| Crystal | Symmetry | Theory | Result |
|---|---|---|---|
| InAl2CrS6 | No. 15 | r2SCAN | avg. spin mag. moment per Cr (own + induced) 3 μB |
| HfFeAl3 | No. 62 | r2SCAN | largest local spin moment inside an integration sphere 1.73 μB; energy difference E_non-AM − E_AM between the most stable non-altermagnetic and altermagnetic orders -53 meV per magnetic atom |
| Mn2SnS4 | No. 65 | HSE06 | theoretical bandgap energy 1.4 eV |
| Mg5Pt10Si16 | F-43m | r2SCAN | mean Mg Bader volume 6.1 Å3; mean Pt Bader volume 24.8 Å3; mean Si Bader volume 13.9 Å3 |
| LaY4Pd5 | P4/mmm | r2SCAN | average volume per atom 22 A^3/atom |
| Hf8C3N4 | No. 12 | r2SCAN | unscreened Drude plasma frequency ħω_p 3.91 eV; minimum unscreened ħω_p over polarizations 3.64 eV; LSPR quality factor −ε′/ε″ (λ = 633 nm) 0.25; α_s (opaque sample) 43 %; T_vis of a 10 nm film 34 %; mean imaginary dielectric constant ε₂ due to interband transitions at wavelengths of 800 to 2500 nm 35 |
| Ba4CaAl5Sn | No. 187 | r2SCAN | average volume per atom 31 A^3/atom |
| Sc2Zr3 | R-3m | r2SCAN | real part of the dielectric function at 633 nm -4.4; imaginary permittivity ε″ at 633 nm 17 |
| C10H11CrNO2 | P21/m | r²SCAN+rVV10 | ratio of bulk modulus to shear modulus 2.34; speed of longitudinal sound waves 3.56 km s⁻¹; v_t 1.86 km s⁻¹; mean sound velocity v_m 2.08 km s⁻¹; Debye temperature (Θ_D) 290 K; amorphous limit of the lattice thermal conductivity 0.89 W m⁻¹ K⁻¹ |
| K2La(NO3)5·2H2O | No. 43 | HSE06 | theoretical lowest direct bandgap 5.62 eV; theoretical E_g (with SOC) 5.62 eV |
| C28H46Pb | No. 2 | r²SCAN+rVV10 | average QTAIM charge of Pb 0.93 e; average QTAIM charge of C -0.04 e; average QTAIM charge of H 0.00 e |
| IrPtGe2 | No. 31 | r2SCAN | worst-axis ρ_0λ 57.5 ×10⁻¹⁶ Ω m² |
| ZrNi5P2 | Immm | r2SCAN | bulk modulus B 206 GPa |
| Li2CrO2 | No. 71 | r²SCAN+U shifted to the HSE06 gap | refractive index n_a at 589 nm 1.99; refractive index n_b at 589 nm 2.19; refractive index at 589 nm for light polarized along c 1.92 |
| C7H16N2O9 | No. 18 | r²SCAN+rVV10 | formation energy from the elements -0.7 eV per atom |
| LuRhIn | No. 62 | r2SCAN | plasma frequency ω_p 3.82 eV; root mean square (RMS) electron velocity on the Fermi surface 5.12 ×10⁵ m/s; ρλ 17.9 ×10⁻¹⁶ Ω m²; ω_p,min 2.56 eV; highest plasma frequency ω_p in any direction 4.83 eV; product of bulk resistivity and mean free path (ρ_0λ) along the optimal axis 10.9 ×10⁻¹⁶ Ω m² |